Simulation summary

r2SCAN+rVV10 gives a free-standing (201) film of 8 cation layers cut from antipolar orthorhombic (Pbca) HfO2 (indexed on a 10.0 × 5.2 × 5.0 Å cell, with 6 H2O taken up on each face per 74 Å² cell) (remark: not checked against measurements) an E_rel w.r.t. monoclinic P21/c bulk and H₂O(g) at 0 K of 9.1 meV per cation and a relative energy of the parent bulk polymorph, referenced to bulk monoclinic P21/c of 24.0 meV per cation.